Calculated properties

3R-MoS2 (R3m), F on S's site, on the 3a site with 3 Mo neighbours at a mean 2.40 Å by r2SCAN+rVV10 (remark: this charge state isn't settled) -> Bader charge of the F atom (defect charge -1) -0.73 e
zinc-blende BP (F-43m), interstitial F by r²SCAN -> Bader charge of the F atom (defect charge +1) -0.90 e, Bader charge of the F atom (defect charge 0) -0.88 e, Bader charge of the F atom (defect charge -1) -0.83 e
α-quartz GeO₂, point defect F_O by r²SCAN -> Bader charge of the F atom (defect charge +1) -0.75 e, Bader charge of the F atom (defect charge -1) -0.79 e
cubic Y₂O₃ (Ia-3), point defect F_O by r²SCAN -> Bader charge of the F atom (defect charge +1) -0.86 e
alpha-GeSe, point defect F_Se by r2SCAN+rVV10 -> Bader charge of the F atom (defect charge +1) -0.77 e, Bader charge of the F atom (defect charge -1) -0.79 e
monoclinic B4 C1 (Cm), point defect F_C, on the 2a site with 4 B neighbours at a mean 1.56 Å by r²SCAN -> Bader charge of the F atom (defect charge +3) -0.86 e, Bader charge of the F atom (defect charge +1) -0.90 e, Bader charge of the F atom (defect charge -1) -0.88 e
h-BN, point defect F_N by r2SCAN+rVV10 -> Bader charge of the F atom (defect charge +2) -0.87 e, Bader charge of the F atom (defect charge 0) -0.89 e, Bader charge of the F atom (defect charge -1) -0.90 e
alpha-As₂Te₃, point defect F_Te, on the 4i site with 3 As neighbours at a mean 2.82 Å by r2SCAN+rVV10 -> Bader charge of the F atom (defect charge +1) -0.71 e, Bader charge of the F atom (defect charge -1) -0.73 e